Simulation summary

Q: What does HSE06 on r²SCAN geometries give for an O atom (bonded to 1 In, 2 Ga and 1 Zn; 2.68 Å from the defect) at an O vacancy holding one H (charge +1; as H on metal; the missing O was bonded to 2 In and 2 Zn; nearest metals Zn at 1.7 Å, Zn at 2.0 Å, In at 2.1 Å, In at 3.0 Å and In at 3.5 Å) in amorphous InGaZnO4 (cooled at 270 K/ps) (remark: such values missed their lab check; a learned potential made the glass)?
A: The C_Q(¹⁷O) is 3.97 MHz.